First-principles data

CrPd5Ru3 (Imm2, orthorhombic); r2SCAN meta-GGA (remark: doubtful: it includes the strain energy of another functional's geometry); mixing energy relative to CrRu8 and CrPd8 in the I4/mmm structure 168.4 meV per atom